Calculated properties

HfIn$_2$Nb$_3$ [P1]; MACE-MPA-0 (machine-learned potential); G$_H$: 39.18 GPa; Hill-averaged Young's modulus: 106.5 GPa; highest Γ-point phonon frequency of the simulation cell: 175.3 cm^-1; polycrystalline Poisson's ratio ν (Hill average): 0.359; polycrystalline longitudinal elastic wave velocity v$_l$: 4.317 km s⁻¹; S-wave velocity of the polycrystalline material: 2.027 km s⁻¹
Al$_{10}$Co$_4$Ir$_3$NiPt$_2$ [Cm]; PBEsol; magnetic moment per atom: 0.07 μB per atom
MoGa2SbO8 [Cmmm]; r²SCAN (remark: not the ground state); mean atomic volume: 10.7 Å3/atom
Al$_3$Y$_4$Zn [P4/mmm]; SG4; average DOS within approximately ±0.4 eV of the Fermi level: 0.508 states/eV per atom; G$_H$: 35.70 GPa; Hill-averaged Young's modulus: 91.14 GPa; stiffness matrix element C11: 92.48 GPa; stiffness matrix element C12: 49.79 GPa; stiffness matrix element C13: 61.98 GPa
Ag$_4$La$_5$Y [P4/mmm], (1 1 0) surface, 7.9 Å thick; r²SCAN; avg. NN distance r$_{NN}$: 3.222 Å; slab thickness d between the centres of the outermost atoms: 5.548 Å; smallest interatomic separation: 3.127 Å
Mo$_3$Nb$_2$Ti [Amm2], (0 1 0) surface, 4.6 Å thick; r²SCAN; work function: 4.47 eV
Au2Cu3 [I4/mmm], (110) surface, 8.6 Å film; PET-OMat-S (machine-learned potential); surface formation energy: 1.05 J/m^2; vs observed: Cu0.6Au0.4 (alloy): mean surface energy 0.93 J/m² (1123 K)
Ba6FeCoC8 [P-1]; PBEsol+DMFT; largest long-lived d-shell local moment in the paramagnetic state: 1.157 Bohr magnetons; largest instantaneous d-electron local moment: 1.826 Bohr magnetons; ratio of the quasiparticle effective mass to the band mass: 2.530
HfPt$_2$S$_6$ [R-3], freestanding sheet, 2 layers thick; HISS+SOC; calculated bandgap: 2.73 eV
AgCa$_2$NRh [P4/mmm]; PBEsol+DMFT; calculated bandgap: 0.00 eV
chalcopyrite BeP$_2$Si, substitutional N impurity at the P site, 1 of 32 replaced; r²SCAN; a: 5.085 Å; c-axis length: 10.13 Å; average nearest-neighbor distance at the 4-coordinate dopant site: 1.867 Å; ΔV/V (per-atom volumes): -1.937 %
MgRu$_6$V$_5$, (001)-cut slab, roughly 13 Å in thickness, a {110} face of the cubic parent, outermost ruthenium substituted with osmium; vdW-DF3-opt1; average DOS within approximately ±0.2 eV of the Fermi level: 0.837 states/eV per atom